First-principles data

an isolated pair of neutral C and Sb atoms, lowest electronic state found, relative to the separate atoms
functional: scalar-relativistic MP2
remark: not checked against measurements; the basis may hold a barely bound electron too tightly
two-body interaction energy at 0.15 Å separation: 10053.1 eV

isolated system of one neutral silver atom and one neutral hafnium atom, pair energy minus the sum of the isolated-atom energies, lowest state found
functional: scalar-relativistic ωB97M-V
remark: not checked against measurements
two-body interaction energy at 0.4 Å separation: 7617.3 eV
two-body interaction energy at 0.45 Å separation: 5269.4 eV
two-body interaction energy at 0.5 Å separation: 3706.8 eV
two-body interaction energy at 0.6 Å separation: 1983.1 eV
two-body interaction energy at 0.7 Å separation: 1130.2 eV
two-body interaction energy at 0.8 Å separation: 658.2 eV

an isolated pair of neutral Br and Ru atoms, lowest electronic state found, relative to the separate atoms
functional: scalar-relativistic MP2
remark: not checked against measurements
two-body interaction energy at 0.45 Å separation: 3226.0 eV
two-body interaction energy at 0.5 Å separation: 2294.3 eV
two-body interaction energy at 0.6 Å separation: 1238.7 eV
two-body interaction energy at 0.7 Å separation: 730.3 eV
two-body interaction energy at 0.8 Å separation: 452.8 eV
two-body interaction energy at 0.9 Å separation: 285.1 eV

isolated system of one neutral hydrogen atom and one neutral titanium atom, pair energy minus the sum of the isolated-atom energies, lowest state found
functional: scalar-relativistic ωB97M-V
remark: not checked against measurements
two-body interaction energy at 0.05 Å separation: 4497.1 eV
two-body interaction energy at 0.07 Å separation: 2869.4 eV
two-body interaction energy at 0.1 Å separation: 1712.2 eV
two-body interaction energy at 0.125 Å separation: 1213.6 eV
two-body interaction energy at 0.15 Å separation: 906.9 eV
two-body interaction energy at 0.2 Å separation: 560.6 eV